Computed values

DFT (PBEsol) predicts that tetragonal CrCo$_5$Cu$_2$ in I4/mmm, #139 (remark: doubtful) has a formation energy of 0.11 eV atom⁻¹.